Simulation summary

Within HSE06, Pt on Si's site in 4H-SiC (P63mc) (in its lowest form at each charge) (remark: not checked against measurements) is found to have a min eig(Pij), elastic dipole tensor, q = +1, EF − E_VBM = 0 (positive for expansion) of 7.2 eV, an elastic dipole tensor, middle principal component, q = +1, EF at VBM, positive if the defect expands the lattice of 7.2 eV and a highest principal component of the elastic dipole tensor, P_max (charge state +1, Fermi level at the valence band maximum, positive for expansion of the host) of 11.5 eV.
Sc on Hf's site in monoclinic HfO2 (P21/c) (in its lowest form at each charge) was studied in DD-r2SCAN (remark: not checked against measurements), where its min eig(Pij), elastic dipole tensor, q = -1, EF − E_VBM = 0 (positive for expansion) equals -1.1 eV, its elastic dipole tensor, middle principal component, q = -1, EF at VBM, positive if the defect expands the lattice equals -0.1 eV and its highest principal component of the elastic dipole tensor, P_max (charge state -1, Fermi level at the valence band maximum, positive for expansion of the host) equals 4.1 eV.
Within HSE06, a Pt dopant on a Hf site (PtHf) in monoclinic ordered Hf₀.₅Zr₀.₅O₂ (Pc) (an ordered alloy, in its lowest form at each charge) (remark: the supercell may bias an open shell's anisotropy; not checked against measurements) is found to have a min eig(Pij), elastic dipole tensor, q = +1, EF − E_VBM = 0 (positive for expansion) of -4.0 eV, an elastic dipole tensor, middle principal component, q = +1, EF at VBM, positive if the defect expands the lattice of 3.6 eV and a highest principal component of the elastic dipole tensor, P_max (charge state +1, Fermi level at the valence band maximum, positive for expansion of the host) of 10.6 eV.
A defect pair of a Ge dopant on a Zr site and interstitial O (Ge_Zr–Oᵢ) in monoclinic zirconium dioxide (P2₁/c) (in its lowest form at each charge) was studied in r²SCAN (remark: not checked against measurements), where its algebraically smallest eigenvalue of Pij, the elastic dipole tensor, in the 0 charge state (positive if the crystal expands) equals 0.1 eV, its P2 (q = 0), elastic dipole tensor eigenvalue with P1 ≤ P2 ≤ P3 (positive for expansion) equals 13.6 eV and its largest principal value of the elastic dipole tensor in charge state 0 (positive for lattice expansion) equals 15.2 eV.